Calculations on PTaO4 (Cm) with PBEsol yield a lowest zone-center optical phonon frequency (negative if imaginary) of -429.2 cm^-1, an average ε$_∞$ of 5.102 and a n$_∞$ (orientational average) of 2.259.